First-principles data

* PtSi thermal ALD (Pt(CH3)2(CO)2 → Si2Cl6 → H2 pulse sequence) on PtSi(011) (Si-terminated, b < a < c), doses: 10 Pa for 2 s then 100 Pa for 10 s then 100 Pa for 10 s, with 5 s purges: a mean-field microkinetic model on optB88-vdW//rev-vdW-DF2 (worse than guessing on published processes) (remark: this model missed its lab check; growth from the precursor alone may be false; the model has no sink for the precursor's carbon, so any that stays limits growth; saturation is unsure, as dense layers rebuild the surface; unlimited, CVD-like growth from an endless supply of gas, off the film's composition, with solid C favoured) net Pt GPC at 300 °C 1.4 atoms/nm², net Si GPC at 300 °C 0.00 atoms/nm², net Pt GPC at 400 °C 11 atoms/nm², net Si GPC at 400 °C 0.043 atoms/nm²